Relaxed structures from a DFT study of these cases:
- the reaction Hf(CF3COO)2* + F* + CF3COOH(g) → Hf(CF3COO)3* + HF(g) at a top Hf atom (originally bonded to 6 F; already out on the surface, 6.3 Å from its lattice site) on fluorinated monoclinic HfO2(-111), with 18.3 F per nm²
- the reaction Hf(CF3COO)3* + F* → Hf vacancy + HfF(CF3COO)3(g) at a top Hf atom (originally bonded to 6 F; already out on the surface, 6.3 Å from its lattice site) on fluorinated monoclinic HfO2(-111), with 18.3 F per nm²
- the reaction Hf* + 4 F* → Hf vacancy + HfF4(g) at a top Hf atom (originally bonded to 6 F; already out on the surface, 6.3 Å from its lattice site) on fluorinated monoclinic HfO2(-111), with 18.3 F per nm²
- the reaction Hf* + 4 F* + 3 CF3COOH(g) → Hf vacancy + HfF(CF3COO)3(g) + 3 HF(g) at a top Hf atom (originally bonded to 6 F; already out on the surface, 6.3 Å from its lattice site) on fluorinated monoclinic HfO2(-111), with 18.3 F per nm²
- a top Hf atom (originally bonded to 6 F; already out on the surface, 6.3 Å from its lattice site) carrying 2 CF3COO (the surface has 2 F fewer) on fluorinated monoclinic HfO2(-111), with 18.3 F per nm²
- a top Hf atom (originally bonded to 6 F; already out on the surface, 6.3 Å from its lattice site) carrying 3 CF3COO (the surface has 3 F fewer) on fluorinated monoclinic HfO2(-111), with 18.3 F per nm²

They can include metastable forms and reference structures, such as a clean host or a free molecule. Learned potentials proposed many of the starting structures, and made any amorphous part.

A slab (C6F54Hf36O54), relaxed in r2SCAN+rVV10 with the first 48 atoms held:
150
Lattice="11.8704 0 0 -4.9449 11.0328 0 0 0 30" pbc="T T F"
F 9.338 1.95 6.002
F 3.736 5.632 6
F -1.868 9.308 6
F 6.496 1.331 6.55
F 0.893 5.012 6.549
F 7.156 8.689 6.55
F 2.478 2.904 6.79
F 8.741 6.584 6.793
F 3.136 10.257 6.793
F -0.059 2.375 6.91
F 6.208 6.051 6.912
F 0.603 9.726 6.913
F 7.902 3.656 7.112
F 2.297 7.333 7.113
F -3.308 11.009 7.113
F 10.588 0.273 7.436
F 4.982 3.952 7.436
F -0.624 7.63 7.437
O 4.238 0.622 7.831
Hf 9.644 2.478 7.787
O -1.368 4.301 7.831
Hf 4.039 6.155 7.787
O 4.898 7.978 7.832
Hf -1.566 9.832 7.787
Hf 6.326 0.195 8.047
Hf 0.721 3.875 8.045
Hf 6.986 7.552 8.046
Hf 3.796 2.488 8.232
Hf -1.809 6.166 8.234
Hf 4.457 9.844 8.233
F 8.348 0.873 8.5
F 2.743 4.551 8.499
F -2.862 8.229 8.502
Hf 0.484 0.349 8.714
Hf 6.749 4.027 8.713
Hf 1.143 7.705 8.713
F 1.806 2.053 8.871
O 5.873 2.157 8.941
F 8.072 5.729 8.873
O 0.267 5.835 8.941
F 2.467 9.407 8.875
O 6.533 9.512 8.942
O -0.677 2.062 9.205
O 5.588 5.74 9.205
O -0.017 9.419 9.206
O 8.494 3.226 9.455
O 2.889 6.904 9.455
O -2.716 10.583 9.456
O 3.79 2.918 10.175
O -1.797 6.539 10.181
O 4.476 10.275 10.169
O 6.575 0.189 10.468
O 0.979 3.855 10.506
O 7.276 7.573 10.488
O 0.23 0.245 10.796
O 6.465 3.942 10.821
O 0.885 7.622 10.826
Hf 5.46 1.983 11.107
Hf -0.097 5.631 11.107
Hf 6.162 9.34 11.118
O 4.863 7.793 11.227
O 4.191 0.416 11.303
Hf -0.331 2.244 11.313
Hf 5.981 6.012 11.292
Hf 0.376 9.675 11.328
O 9.571 1.689 11.471
Hf 8.507 3.488 11.507
O -1.356 4.049 11.466
O 4.031 5.368 11.54
Hf 2.935 7.159 11.486
O -1.572 9.05 11.546
Hf -2.684 10.819 11.518
Hf 8.339 0.116 11.686
Hf 2.757 3.796 11.742
Hf -2.844 7.472 11.721
O 1.742 1.892 12.042
O 8.042 5.55 11.974
O 2.461 9.229 12.013
O 7.177 1.883 12.297
O 1.648 5.593 12.337
O -3.963 9.277 12.357
O -1.107 6.56 12.624
O 4.391 2.834 12.675
O 5.143 10.266 12.651
O 6.02 6.373 13.312
O -0.422 1.561 13.362
O 0.513 10.018 13.382
O 8.555 3.614 13.547
O 3.258 7.369 13.552
O -2.406 10.994 13.662
O -3.171 7.271 13.83
O 8.083 0.113 13.88
O 2.296 3.615 13.944
Hf 1.434 1.683 14.1
F 6.234 3.801 14.11
Hf 7.685 5.409 14.081
Hf 2.255 9.155 14.113
F 0.824 7.466 14.312
Hf 10.218 0.123 14.493
F 5.577 1.368 14.546
Hf 7.613 2.07 14.492
F 0.045 5.116 14.464
Hf 2.061 5.697 14.595
Hf -1.195 6.806 14.617
F 6.388 8.675 14.558
Hf 4.318 3.324 14.704
Hf -3.414 9.176 14.705
O -1.366 8.772 14.842
O 4.046 5.279 14.884
F -4.557 10.943 14.942
Hf 4.912 7.158 15.026
F 4.132 9.269 15.048
Hf -0.636 10.672 15.15
F 9.395 5.38 15.182
F 3.264 1.648 15.303
O 9.498 1.781 15.27
F 6.601 6.02 15.679
F 1.219 9.702 15.742
F 2.746 7.337 15.81
O 0.727 2.321 15.961
F 7.863 3.717 15.961
F -2.518 10.47 16.11
F 1.725 4.979 16.342
F -3.598 8.117 16.284
F 5.15 3.206 16.409
F 7.384 1.474 16.465
O 5.58 10.565 16.566
O -0.822 6.459 16.717
F 4.704 0.208 16.904
F 5.087 7.588 16.859
C 0.45 2.409 17.179
Hf 9.081 2.626 17.269
O -1.821 4.556 17.389
C -1.245 5.645 17.582
O -0.692 2.35 17.665
F 2.771 2.719 17.672
C 5.153 10.79 17.72
O 9.312 0.669 18.06
C 1.579 2.568 18.229
F 6.72 9.175 18.485
F 8.096 3.027 18.808
C 5.674 9.889 18.87
F 1.592 1.469 18.989
F 1.314 3.624 18.997
C -1.043 6.097 19.05
F 0.193 6.555 19.228
F -1.912 7.079 19.316
F 4.701 9.082 19.285
F -1.26 5.09 19.891
F 6.044 10.674 19.889

A slab (C6F54Hf36O54), relaxed in r2SCAN+rVV10 with the first 48 atoms held:
150
Lattice="11.8704 0 0 -4.9449 11.0328 0 0 0 30" pbc="T T F"
F 9.338 1.95 6.002
F 3.736 5.632 6
F -1.868 9.308 6
F 6.496 1.331 6.55
F 0.893 5.012 6.549
F 7.156 8.689 6.55
F 2.478 2.904 6.79
F 8.741 6.584 6.793
F 3.136 10.257 6.793
F -0.059 2.375 6.91
F 6.208 6.051 6.912
F 0.603 9.726 6.913
F 7.902 3.656 7.112
F 2.297 7.333 7.113
F -3.308 11.009 7.113
F 10.588 0.273 7.436
F 4.982 3.952 7.436
F -0.624 7.63 7.437
O 4.238 0.622 7.831
Hf 9.644 2.478 7.787
O -1.368 4.301 7.831
Hf 4.039 6.155 7.787
O 4.898 7.978 7.832
Hf -1.566 9.832 7.787
Hf 6.326 0.195 8.047
Hf 0.721 3.875 8.045
Hf 6.986 7.552 8.046
Hf 3.796 2.488 8.232
Hf -1.809 6.166 8.234
Hf 4.457 9.844 8.233
F 8.348 0.873 8.5
F 2.743 4.551 8.499
F -2.862 8.229 8.502
Hf 0.484 0.349 8.714
Hf 6.749 4.027 8.713
Hf 1.143 7.705 8.713
F 1.806 2.053 8.871
O 5.873 2.157 8.941
F 8.072 5.729 8.873
O 0.267 5.835 8.941
F 2.467 9.407 8.875
O 6.533 9.512 8.942
O -0.677 2.062 9.205
O 5.588 5.74 9.205
O -0.017 9.419 9.206
O 8.494 3.226 9.455
O 2.889 6.904 9.455
O -2.716 10.583 9.456
O 3.8 2.925 10.188
O -1.795 6.583 10.168
O 4.483 10.296 10.153
O 6.586 0.228 10.475
O 0.983 3.814 10.499
O 7.298 7.556 10.478
O 0.225 0.265 10.819
O 6.49 3.939 10.814
O 0.846 7.616 10.8
Hf 5.486 1.999 11.106
Hf -0.082 5.641 11.1
Hf 6.15 9.314 11.078
O 4.878 7.762 11.158
O 4.193 0.436 11.281
Hf -0.288 2.309 11.337
O -1.387 4.073 11.323
Hf 5.99 6 11.281
Hf 0.373 9.67 11.266
Hf 8.545 3.467 11.517
Hf 2.922 7.136 11.504
O -1.588 9.043 11.544
Hf -2.682 10.833 11.495
O 9.647 1.679 11.56
O 4.077 5.36 11.581
Hf 8.337 0.118 11.683
Hf -2.827 7.464 11.706
Hf 2.753 3.833 11.777
O 2.396 9.21 11.919
O 8.06 5.516 12.002
O 1.744 1.836 12.103
O 1.67 5.584 12.17
O 7.264 1.937 12.332
O -3.993 9.26 12.339
O 5.049 10.149 12.602
O 4.448 2.872 12.677
O -1.174 6.466 12.653
O 6.104 6.42 13.314
O 0.408 9.932 13.301
O -0.24 2.644 13.522
O 3.449 7.575 13.519
O -2.361 10.96 13.623
O 8.87 3.704 13.737
O 2.984 10.953 13.79
O -3.174 7.371 13.887
F 0.784 7.484 13.932
F -0.003 0.092 13.958
O 2.417 3.592 13.95
F 6.433 3.863 13.951
Hf 2.132 9.052 14.037
Hf 7.815 5.517 14.074
Hf 1.474 1.71 14.17
F 5.623 1.241 14.26
Hf 4.919 10.636 14.545
O 9.614 1.536 14.645
Hf 4.515 3.299 14.645
Hf -1.097 7.067 14.618
F 6.148 8.801 14.57
Hf -3.588 9.388 14.551
Hf 7.604 1.98 14.655
F 0.116 5.069 14.692
O 4.082 5.212 14.847
Hf 4.856 7.032 14.911
O -1.606 8.963 14.973
Hf -0.618 10.695 14.958
F 3.412 1.627 15.179
Hf -1.36 3.295 15.188
F -2.267 5.487 15.288
F 3.772 9.15 15.424
Hf 2.052 4.93 15.569
F 1.469 0.193 15.749
F 6.701 5.996 15.655
F 1.06 9.597 15.672
F 0.888 2.969 15.759
F 2.391 6.856 15.776
F 5.939 2.794 15.99
F 7.572 0.745 16.129
O 8.486 3.336 16.19
F 7.969 8.613 16.26
F -0.308 6.99 16.367
F 3.29 3.645 16.483
O 5.691 10.723 16.498
O 10.938 1.886 16.798
F 4.861 7.288 16.792
F -0.68 10.982 16.828
O -0.975 4.354 17.091
C 10.882 0.711 17.194
O 1.154 4.967 17.431
C 8.3 3.201 17.541
C -0.043 4.779 17.79
F 8.333 5.569 17.824
F 6.393 4.591 17.89
O 8.58 2.24 18.18
C 7.684 4.461 18.213
C 11.217 0.438 18.679
F -4.459 10.775 18.728
F 5.304 10.762 19.245
F -0.49 1.578 19.345
C -0.372 5.16 19.253
F -0.776 6.431 19.282
F 7.773 4.355 19.528
F -1.347 4.385 19.72
F 0.699 5.025 20.027

A slab (C6F54Hf36O54), relaxed in r2SCAN+rVV10 with the first 48 atoms held:
150
Lattice="11.8704 0 0 -4.9449 11.0328 0 0 0 30" pbc="T T F"
F 9.338 1.95 6.002
F 3.736 5.632 6
F -1.868 9.308 6
F 6.496 1.331 6.55
F 0.893 5.012 6.549
F 7.156 8.689 6.55
F 2.478 2.904 6.79
F 8.741 6.584 6.793
F 3.136 10.257 6.793
F -0.059 2.375 6.91
F 6.208 6.051 6.912
F 0.603 9.726 6.913
F 7.902 3.656 7.112
F 2.297 7.333 7.113
F -3.308 11.009 7.113
F 10.588 0.273 7.436
F 4.982 3.952 7.436
F -0.624 7.63 7.437
O 4.238 0.622 7.831
Hf 9.644 2.478 7.787
O -1.368 4.301 7.831
Hf 4.039 6.155 7.787
O 4.898 7.978 7.832
Hf -1.566 9.832 7.787
Hf 6.326 0.195 8.047
Hf 0.721 3.875 8.045
Hf 6.986 7.552 8.046
Hf 3.796 2.488 8.232
Hf -1.809 6.166 8.234
Hf 4.457 9.844 8.233
F 8.348 0.873 8.5
F 2.743 4.551 8.499
F -2.862 8.229 8.502
Hf 0.484 0.349 8.714
Hf 6.749 4.027 8.713
Hf 1.143 7.705 8.713
F 1.806 2.053 8.871
O 5.873 2.157 8.941
F 8.072 5.729 8.873
O 0.267 5.835 8.941
F 2.467 9.407 8.875
O 6.533 9.512 8.942
O -0.677 2.062 9.205
O 5.588 5.74 9.205
O -0.017 9.419 9.206
O 8.494 3.226 9.455
O 2.889 6.904 9.455
O -2.716 10.583 9.456
O 3.817 2.91 10.178
O -1.79 6.583 10.162
O 4.458 10.238 10.188
O 6.607 0.194 10.515
O 0.996 3.888 10.506
O 7.256 7.565 10.478
O 0.222 0.248 10.812
O 6.481 3.921 10.826
O 0.881 7.613 10.825
Hf 5.489 1.991 11.145
Hf -0.117 5.643 11.099
Hf 6.17 9.337 11.094
O 4.209 0.427 11.299
Hf -0.295 2.302 11.289
O -1.405 4.084 11.311
Hf 5.976 5.985 11.291
O 4.882 7.786 11.325
Hf 0.374 9.673 11.339
O 9.573 1.67 11.48
Hf 8.527 3.465 11.524
O 4.017 5.38 11.494
Hf 2.935 7.162 11.492
Hf -2.67 10.843 11.509
O -1.578 9.047 11.557
Hf 8.347 0.1 11.738
Hf 2.785 3.785 11.735
Hf -2.845 7.461 11.7
O 1.827 1.865 11.966
O 8.02 5.543 11.978
O 2.436 9.191 12.065
O 1.651 5.584 12.347
O 7.209 1.863 12.405
O -3.983 9.266 12.351
O -1.204 6.492 12.612
O 4.48 2.947 12.685
O 5.16 10.266 12.673
O -0.344 2.224 13.26
O 5.956 6.139 13.361
O 0.432 10.001 13.381
O 2.499 0.004 13.635
O 8.626 3.656 13.623
O 3.254 7.304 13.613
O -3.255 7.27 13.817
O 2.303 3.613 13.916
F 0.71 7.449 13.907
Hf 1.341 1.774 14.043
O 3.084 10.973 13.951
Hf 7.718 5.404 14.091
Hf 2.059 9.057 14.171
F -0.033 5.1 14.443
F 5.325 1.329 14.46
Hf 1.954 5.677 14.503
F 6.151 8.631 14.451
F -4.786 10.983 14.511
Hf 7.806 1.977 14.589
F 6.383 3.668 14.583
Hf -1.253 6.853 14.629
Hf -3.499 9.234 14.56
Hf 5.052 10.568 14.643
Hf 4.311 3.253 14.771
O -1.509 8.826 14.791
O 3.907 5.215 14.973
Hf 4.872 6.966 15.038
O 9.715 1.396 15.218
Hf -0.78 10.722 15.15
F 3.07 1.732 15.404
F 3.876 9.056 15.362
F 9.308 5.563 15.469
F 6.627 6.005 15.718
F 2.238 7.306 15.742
F 0.368 2.287 15.801
F 1.023 9.694 15.761
F -2.79 10.563 16.002
F 7.011 1.382 16.196
F 8.661 3.319 16.24
F 7.965 8.298 16.18
F -0.297 6.883 16.317
O 1.581 4.796 16.427
F 4.833 3.203 16.593
O 5.817 10.137 16.63
Hf 10.402 2.49 16.871
F 4.745 7.182 16.904
F 4.439 0.146 16.954
O -0.435 4.244 17.236
C 0.681 4.827 17.289
C 6.374 10.69 17.603
O -0.393 0.893 17.751
O 8.929 1.137 17.943
F 1.925 6.472 18.461
C 0.986 5.556 18.621
F 6.551 8.549 18.624
C 6.899 9.812 18.765
F -3.645 9.911 18.835
C 8.987 1.913 18.921
O 9.759 2.922 18.88
F -0.105 6.112 19.127
F 1.431 4.619 19.48
F 6.371 10.286 19.904
F 7.414 0.571 20.06
C 8.149 1.666 20.187
F 7.35 2.71 20.408
F 8.972 1.523 21.231

A slab (C6F54Hf36O54), relaxed in r2SCAN+rVV10 with the first 48 atoms held:
150
Lattice="11.8704 0 0 -4.9449 11.0328 0 0 0 30" pbc="T T F"
F 9.338 1.95 6.002
F 3.736 5.632 6
F -1.868 9.308 6
F 6.496 1.331 6.55
F 0.893 5.012 6.549
F 7.156 8.689 6.55
F 2.478 2.904 6.79
F 8.741 6.584 6.793
F 3.136 10.257 6.793
F -0.059 2.375 6.91
F 6.208 6.051 6.912
F 0.603 9.726 6.913
F 7.902 3.656 7.112
F 2.297 7.333 7.113
F -3.308 11.009 7.113
F 10.588 0.273 7.436
F 4.982 3.952 7.436
F -0.624 7.63 7.437
O 4.238 0.622 7.831
Hf 9.644 2.478 7.787
O -1.368 4.301 7.831
Hf 4.039 6.155 7.787
O 4.898 7.978 7.832
Hf -1.566 9.832 7.787
Hf 6.326 0.195 8.047
Hf 0.721 3.875 8.045
Hf 6.986 7.552 8.046
Hf 3.796 2.488 8.232
Hf -1.809 6.166 8.234
Hf 4.457 9.844 8.233
F 8.348 0.873 8.5
F 2.743 4.551 8.499
F -2.862 8.229 8.502
Hf 0.484 0.349 8.714
Hf 6.749 4.027 8.713
Hf 1.143 7.705 8.713
F 1.806 2.053 8.871
O 5.873 2.157 8.941
F 8.072 5.729 8.873
O 0.267 5.835 8.941
F 2.467 9.407 8.875
O 6.533 9.512 8.942
O -0.677 2.062 9.205
O 5.588 5.74 9.205
O -0.017 9.419 9.206
O 8.494 3.226 9.455
O 2.889 6.904 9.455
O -2.716 10.583 9.456
O 3.788 2.937 10.192
O -1.795 6.547 10.169
O 4.48 10.28 10.163
O 6.56 0.224 10.465
O 0.964 3.799 10.488
O 7.298 7.566 10.484
O 0.231 0.239 10.787
O 6.474 3.945 10.822
O 0.868 7.639 10.806
Hf 5.428 2.016 11.135
Hf -0.058 5.603 11.075
Hf 6.139 9.321 11.103
O 4.884 7.766 11.191
O 4.165 0.43 11.293
Hf -0.326 2.232 11.308
Hf 5.99 5.997 11.309
Hf 0.383 9.675 11.28
O 9.572 1.691 11.461
Hf 8.522 3.5 11.502
O -1.347 4.037 11.461
Hf 2.927 7.138 11.522
Hf -2.689 10.835 11.488
O 4.076 5.363 11.595
O -1.581 9.055 11.585
Hf 8.335 0.129 11.661
Hf -2.835 7.44 11.683
Hf 2.743 3.827 11.808
O 2.441 9.252 11.949
O 8.066 5.538 12.003
O 1.741 1.874 12.068
O 1.672 5.593 12.15
O 7.185 1.92 12.308
O -3.985 9.283 12.344
O -1.114 6.509 12.599
O 5.128 10.237 12.647
O 4.373 2.832 12.747
O 0.541 10.124 13.299
O -0.441 1.454 13.377
O 6.1 6.365 13.351
O 3.452 7.599 13.524
O 8.651 3.617 13.575
O 8.129 0.138 13.83
O -3.15 7.27 13.832
O -2.424 10.924 13.752
F 0.873 7.626 13.944
O 2.239 3.616 13.988
Hf 2.283 9.176 14.045
Hf 1.396 1.709 14.144
F 6.265 3.837 14.107
Hf 7.787 5.411 14.154
Hf 7.654 2.071 14.433
F 0.153 5.033 14.397
Hf 10.248 0.032 14.51
Hf -1.022 6.886 14.531
F 6.292 8.808 14.528
Hf -3.457 9.174 14.494
F 5.633 1.386 14.589
Hf 4.317 3.368 14.804
O -1.423 8.836 14.834
O 3.928 5.301 14.865
Hf 4.861 7.088 14.927
Hf -0.592 10.694 14.933
F -4.467 10.976 15.117
F 3.986 9.329 15.237
F 3.3 1.573 15.291
O 9.487 1.682 15.37
F -2.334 5.574 15.378
Hf 1.813 5.166 15.569
F 6.686 6.071 15.706
F 1.21 9.822 15.681
F 0.684 2.468 15.781
F 7.929 3.718 15.908
F 2.526 7.001 15.896
F 0.132 6.624 16.165
F -3.65 8.699 16.321
F 5.395 3.192 16.391
F 7.362 1.395 16.459
F 2.911 3.76 16.466
O 5.627 10.454 16.638
F 4.927 7.477 16.794
F -0.984 10.673 16.793
O -1.146 3.584 17.217
Hf 8.928 2.525 17.273
O 0.83 4.61 17.407
C 5.43 10.841 17.788
C -0.136 3.975 17.851
O 9.838 0.91 18.133
O 8.396 4.37 18.404
F 6.675 8.985 18.599
O 7.526 2.43 18.918
C 5.831 9.924 18.971
C 7.569 3.69 19.061
C -0.044 3.584 19.347
F 0.823 2.579 19.475
F 4.72 9.361 19.46
F -1.243 3.16 19.793
F 5.349 3.979 19.791
F 6.391 10.664 19.935
C 6.597 4.366 20.046
F 6.675 5.686 19.957
F 0.349 4.604 20.094
F 6.919 3.993 21.292

A slab (C6F54Hf36O54), relaxed in r2SCAN+rVV10 with the first 48 atoms held:
150
Lattice="11.8704 0 0 -4.9449 11.0328 0 0 0 30" pbc="T T F"
F 9.338 1.95 6.002
F 3.736 5.632 6
F -1.868 9.308 6
F 6.496 1.331 6.55
F 0.893 5.012 6.549
F 7.156 8.689 6.55
F 2.478 2.904 6.79
F 8.741 6.584 6.793
F 3.136 10.257 6.793
F -0.059 2.375 6.91
F 6.208 6.051 6.912
F 0.603 9.726 6.913
F 7.902 3.656 7.112
F 2.297 7.333 7.113
F -3.308 11.009 7.113
F 10.588 0.273 7.436
F 4.982 3.952 7.436
F -0.624 7.63 7.437
O 4.238 0.622 7.831
Hf 9.644 2.478 7.787
O -1.368 4.301 7.831
Hf 4.039 6.155 7.787
O 4.898 7.978 7.832
Hf -1.566 9.832 7.787
Hf 6.326 0.195 8.047
Hf 0.721 3.875 8.045
Hf 6.986 7.552 8.046
Hf 3.796 2.488 8.232
Hf -1.809 6.166 8.234
Hf 4.457 9.844 8.233
F 8.348 0.873 8.5
F 2.743 4.551 8.499
F -2.862 8.229 8.502
Hf 0.484 0.349 8.714
Hf 6.749 4.027 8.713
Hf 1.143 7.705 8.713
F 1.806 2.053 8.871
O 5.873 2.157 8.941
F 8.072 5.729 8.873
O 0.267 5.835 8.941
F 2.467 9.407 8.875
O 6.533 9.512 8.942
O -0.677 2.062 9.205
O 5.588 5.74 9.205
O -0.017 9.419 9.206
O 8.494 3.226 9.455
O 2.889 6.904 9.455
O -2.716 10.583 9.456
O 3.799 2.897 10.185
O -1.795 6.575 10.178
O 4.474 10.289 10.169
O 6.605 0.19 10.486
O 1.006 3.877 10.52
O 7.254 7.556 10.481
O 0.209 0.26 10.804
O 6.476 3.938 10.817
O 0.881 7.616 10.824
Hf 5.491 1.977 11.098
Hf -0.117 5.662 11.121
Hf 6.157 9.329 11.097
Hf -0.283 2.306 11.243
O 4.208 0.416 11.261
O -1.385 4.085 11.297
Hf 5.97 5.996 11.303
O 4.855 7.785 11.251
Hf 0.373 9.675 11.315
Hf 8.532 3.505 11.524
O 4.007 5.364 11.535
Hf 2.93 7.16 11.496
O -1.566 9.029 11.54
Hf -2.672 10.815 11.495
O 9.655 1.698 11.591
Hf 8.37 0.112 11.727
Hf -2.859 7.463 11.737
Hf 2.776 3.773 11.774
O 1.762 1.819 12.026
O 8.01 5.552 11.994
O 2.435 9.216 12.025
O 7.232 1.89 12.296
O -3.975 9.259 12.308
O 1.634 5.602 12.357
O 5.101 10.2 12.646
O 4.507 2.872 12.689
O -1.177 6.519 12.664
F -0.163 2.609 13.314
O 5.946 6.284 13.345
O 0.456 10.014 13.376
O 8.653 3.686 13.596
O 3.228 7.355 13.61
O -2.275 10.947 13.571
O 2.392 3.642 13.88
O -3.24 7.323 13.861
O 3.092 11.03 13.93
Hf 1.493 1.606 14.129
Hf 7.626 5.4 14.118
Hf 2.152 9.13 14.123
O 0.189 0.063 14.246
F 0.739 7.469 14.161
Hf 7.688 2.1 14.46
F -0.007 5.137 14.513
Hf 1.999 5.636 14.523
F 6.155 8.725 14.525
F 5.662 1.331 14.644
F 9.771 1.662 14.622
Hf -3.541 9.336 14.565
Hf 5.182 10.731 14.62
Hf 4.499 3.356 14.704
O 6.442 3.76 14.68
Hf -1.29 6.834 14.675
O -1.511 8.812 14.948
O 4.009 5.258 14.97
F 3.341 1.676 15.123
Hf 4.838 7.08 15.118
Hf -0.697 10.66 15.094
F 3.936 9.155 15.335
F 9.24 5.519 15.464
F 6.64 6.212 15.731
F 0.814 2.336 15.843
F 1.102 9.667 15.757
F 2.496 7.144 15.862
F -2.766 10.79 15.902
F 7.802 1.748 16.324
F 1.698 4.668 16.318
F 7.901 8.582 16.263
O -0.416 6.75 16.565
O 5.661 10.974 16.601
O 4.428 3.191 16.792
F 4.524 0.246 16.881
F -1.199 3.715 16.978
F 4.862 7.389 16.979
C 11.033 0.322 17.741
Hf 0.539 3.436 17.698
C 0 6.604 17.749
C 3.809 2.734 17.79
O 2.577 2.683 17.936
O -0.201 1.339 17.998
F -0.854 8.77 18.196
O 0.375 5.558 18.285
F 1.286 8.456 18.401
F 5.923 2.028 18.634
C 0.082 7.903 18.592
F 6.531 9.294 18.782
F 4.475 9.995 18.807
C 5.754 10.374 18.895
C 4.674 2.284 18.994
F 4.151 1.218 19.585
F 0.392 3.349 19.572
F 4.681 3.302 19.872
F -0.078 7.65 19.882
F 5.959 10.937 20.076

A slab (C6F54Hf36O54), relaxed in r2SCAN+rVV10 with the first 48 atoms held:
150
Lattice="11.8704 0 0 -4.9449 11.0328 0 0 0 30" pbc="T T F"
F 9.338 1.95 6.002
F 3.736 5.632 6
F -1.868 9.308 6
F 6.496 1.331 6.55
F 0.893 5.012 6.549
F 7.156 8.689 6.55
F 2.478 2.904 6.79
F 8.741 6.584 6.793
F 3.136 10.257 6.793
F -0.059 2.375 6.91
F 6.208 6.051 6.912
F 0.603 9.726 6.913
F 7.902 3.656 7.112
F 2.297 7.333 7.113
F -3.308 11.009 7.113
F 10.588 0.273 7.436
F 4.982 3.952 7.436
F -0.624 7.63 7.437
O 4.238 0.622 7.831
Hf 9.644 2.478 7.787
O -1.368 4.301 7.831
Hf 4.039 6.155 7.787
O 4.898 7.978 7.832
Hf -1.566 9.832 7.787
Hf 6.326 0.195 8.047
Hf 0.721 3.875 8.045
Hf 6.986 7.552 8.046
Hf 3.796 2.488 8.232
Hf -1.809 6.166 8.234
Hf 4.457 9.844 8.233
F 8.348 0.873 8.5
F 2.743 4.551 8.499
F -2.862 8.229 8.502
Hf 0.484 0.349 8.714
Hf 6.749 4.027 8.713
Hf 1.143 7.705 8.713
F 1.806 2.053 8.871
O 5.873 2.157 8.941
F 8.072 5.729 8.873
O 0.267 5.835 8.941
F 2.467 9.407 8.875
O 6.533 9.512 8.942
O -0.677 2.062 9.205
O 5.588 5.74 9.205
O -0.017 9.419 9.206
O 8.494 3.226 9.455
O 2.889 6.904 9.455
O -2.716 10.583 9.456
O 3.802 2.906 10.182
O -1.787 6.591 10.172
O 4.474 10.297 10.168
O 6.612 0.184 10.491
O 1.011 3.882 10.513
O 7.258 7.558 10.489
O 0.211 0.267 10.802
O 6.477 3.94 10.815
O 0.883 7.618 10.824
Hf 5.496 1.974 11.096
Hf -0.117 5.66 11.112
Hf 6.154 9.337 11.104
O 4.207 0.42 11.233
O 4.854 7.779 11.234
Hf -0.281 2.307 11.251
O -1.386 4.08 11.262
Hf 5.976 5.995 11.294
Hf 0.378 9.681 11.326
Hf 8.538 3.5 11.519
Hf 2.932 7.165 11.492
Hf -2.672 10.839 11.498
O 9.668 1.69 11.628
O 4.011 5.367 11.555
O -1.557 9.039 11.57
Hf 8.374 0.101 11.741
Hf -2.855 7.476 11.725
Hf 2.772 3.773 11.767
O 1.743 1.843 12.039
O 8.028 5.545 11.982
O 2.439 9.207 12.049
O 7.236 1.896 12.288
O -3.962 9.284 12.301
O 1.624 5.601 12.363
O 5.082 10.159 12.64
O 4.492 2.859 12.679
O -1.195 6.468 12.659
F -0.155 2.687 13.329
O 5.994 6.308 13.326
O 0.484 10.093 13.369
O 2.686 0 13.564
O 8.708 3.678 13.594
O 3.239 7.328 13.624
O -3.228 7.356 13.841
O 2.401 3.67 13.888
O 8.047 0.023 13.957
F 0.694 7.546 13.989
Hf 7.687 5.403 14.093
O 0.178 0.128 14.186
Hf 1.487 1.653 14.164
Hf 2.138 9.125 14.152
Hf 7.704 2.116 14.455
Hf 2.044 5.684 14.498
F 6.218 8.746 14.492
F 5.656 1.375 14.645
O 6.452 3.799 14.554
Hf -1.297 6.933 14.64
Hf -3.547 9.398 14.556
Hf 5.187 10.757 14.635
Hf 4.516 3.397 14.672
F 0.042 5.281 14.735
F 9.773 1.685 14.781
O -1.512 8.905 14.87
O 4.036 5.301 14.971
Hf 4.934 7.101 15.044
Hf -0.69 10.735 15.073
F 3.336 1.756 15.185
F 3.956 9.104 15.275
F 9.311 5.529 15.432
F 6.706 6.226 15.71
F 2.216 7.247 15.815
F 1.099 9.738 15.755
F 0.751 2.391 15.898
F -2.816 10.875 15.866
F 8.004 8.543 16.228
F 7.703 1.946 16.338
F 1.918 4.664 16.369
F 5.694 10.628 16.475
O -0.583 7.142 16.634
O 4.785 3.156 16.755
F 4.479 0.222 16.901
F 4.75 7.249 16.912
C -0.135 6.408 17.543
O -0.257 5.167 17.588
C 4.136 2.723 17.74
O 2.897 2.655 17.825
Hf 0.941 3.43 17.798
O -1.087 2.682 18
F 9.062 0.606 18.548
O 0.581 1.376 18.515
C -0.655 1.596 18.495
F 0.677 8.419 18.519
F 6.156 1.879 18.673
F 1.894 6.634 18.699
C 0.641 7.107 18.689
C 4.949 2.315 18.992
C 10.229 0.636 19.185
F 5.778 10.445 19.278
F 1.26 3.982 19.564
F 4.308 1.39 19.691
F 5.075 3.42 19.75
F 0.065 6.826 19.856
F 10.022 1.113 20.425
